Crystal; Symmetry; Case; Method; Result
Cr5Ir; P4/mmm, no. 123; (110) surface, slab thickness = 4.0 Å; optB88-vdW; "electronic DOS in a window of about ±0.2 eV centered on the Fermi energy 1.163 states/eV per atom; largest local spin magnetic moment μ_spin 0.006 μ_B"
TiVW; P4/nmm, no. 129; (100) surface, slab thickness = 6.2 Å; DFT-PBEsol; electronic DOS in a window of about ±0.2 eV centered on the Fermi energy 1.268 states/eV per atom
gamma-BeCu; -; (110) surface, slab thickness = 9.4 Å; DFT-HSE06; electronic DOS in a window of about ±0.2 eV centered on the Fermi energy 0.220 states/eV per atom
SnSi8C; R3m; (11-20) surface, 7.5 Å film; DFT-r2SCAN; electronic DOS in a window of about ±0.2 eV centered on the Fermi energy 0.228 states/eV per atom
Co2AsTe2; P63/mmc, no. 194; two-dimensional (2D) nanosheet, 1-layer; HSE03; electronic DOS in a window of about ±0.2 eV centered on the Fermi energy 0.170 states/eV per atom
Pd4Ni2Ge2Si; Amm2, no. 38; (010) surface, slab thickness = 10.9 Å; HISS; electronic DOS in a window of about ±0.2 eV centered on the Fermi energy 0.242 states/eV per atom
ZrTe2 (zirconium ditelluride); P63mc, no. 186; -; HSE12s; electronic DOS in a window of about ±0.2 eV centered on the Fermi energy 0.173 states/eV per atom
ScAgCuIn; F-43m, no. 216; (110) surface, slab thickness = 13.8 Å; AM05; electronic DOS in a window of about ±0.2 eV centered on the Fermi energy 0.543 states/eV per atom
Ca2Pt2Pd2P3; I-4m2, no. 119; (100) surface, slab thickness = 4.1 Å; optB88-vdW; electronic DOS in a window of about ±0.2 eV centered on the Fermi energy 0.527 states/eV per atom
MgZrPd2; P4/mmm, no. 123; -; DFT-HSE06; "electronic DOS in a window of about ±0.2 eV centered on the Fermi energy 0.550 states/eV per atom; mean Fermi speed 5.389 10⁵ m/s"
Ti3S; Cmcm; -; DFT-HSE06; electronic DOS in a window of about ±0.2 eV centered on the Fermi energy 0.410 states/eV per atom
V3WAl2C2; P3m1, no. 156; (11-20) surface, slab thickness = 5.8 Å; DFT-r2SCAN; electronic DOS in a window of about ±0.2 eV centered on the Fermi energy 0.664 states/eV per atom